Calculated properties

When the gas-phase ion-pair formation e⁻ + Ru(EtCp)(CO)2 → Ru(EtCp)(CO)⁻ + CO⁺ + e⁻ is calculated with ωB97M-V//ωB97X-D3(BJ) (remark: not checked against measurements), the thermodynamic threshold (T = 0 K) is 15.26 eV. We ran PBE0-D3(BJ) on the gas-phase reaction P(OiPr)3 → PH(OiPr)2 + Me2CO and found that its absolute value of the TS imaginary frequency is 404 1/cm, its C-H distance of the breaking bond at the TS is 1.286 angstrom, its P-O distance of the breaking bond at the TS is 2.077 angstrom and its forming P-H bond length in the transition state is 1.694 angstrom. When initially unpassivated, dimerized diamond (100) in the symmetric (2×1) structure, after adsorbing 15.8 hydrogen atoms per nm² (1.01 nm² cell) is calculated with r²SCAN+rVV10 (remark: r2SCAN+rVV10's magnetism here may be an artefact; this method missed its lab check on level shifts), the valence band maximum of the slab relative to vacuum is -4.39 eV and the lowest empty electronic level of the slab, measured from vacuum is -0.44 eV. When scission of surface-bound CH2C into surface-bound CH2 and a carbon adatom on the Al/Ir termination of IrAl(110) is calculated with r²SCAN+rVV10//rev-vdW-DF2 (remark: the same calculation in rev-vdW-DF2 missed its lab check), the intrinsic activation energy of the surface step, from the adsorbed reactant is 2.08 eV. When the point defect V_{Ge} in alpha-quartz GeO2 (charge -1, spin 1/2, about C1 symmetry, nucleus: O with 1 Ge at 1.77 Å, with the most spin) is calculated with PBEsol on HSE06 geometries (remark: this charge is never the stable one; another electronic state than HSE06's), the ¹⁷O A_iso is -13.3 MHz, the ¹⁷O anisotropic hfi parameter (A∥ − a)/2 is 55.8 MHz, the ¹⁷O quadrupole coupling constant is 12.3 MHz and the local spin population from Voronoi analysis is 0.782 electrons. When CH3CCH* decomposition to CH3CC* + H* on the Si termination of C49-TiSi2(021) in the a < c < b cell setting is calculated with harmonic transition-state theory on r²SCAN+rVV10//rev-vdW-DF2 (remark: the same calculation in rev-vdW-DF2 missed its lab check on barriers), the decadic logarithm of the forward rate coefficient in s⁻¹ at 200 °C is 8.6, the decadic logarithm of the forward rate coefficient in s⁻¹ at 300 °C is 9.4, the decadic logarithm of the forward rate coefficient in s⁻¹ at 400 °C is 10.0, the log10 k_b (s⁻¹ per site, unit coverages) at 300 °C is 8.7 and the reactive sticking coefficient at 300 °C (log10) is 0.0. We ran ωB97M-V//r²SCAN+rVV10 on HNEt2 adsorbed on fluorinated α-Al2O3(0001), with 15.3 bridging F per nm² (coverage 0.73 per nm², intact) (remark: not checked against measurements) and found that its adsorption energy, negative when adsorption is favourable is -0.45 eV. We ran r2SCAN on Ni at the Σ11 (113)[1-10] symmetric tilt grain boundary in fcc Cu (one solute atom per 0.85 nm²) (remark: this method missed its lab check) and found that its segregation energy at the preferred site with respect to the substitutional position in bulk Cu (negative = exothermic) is 0.02 eV.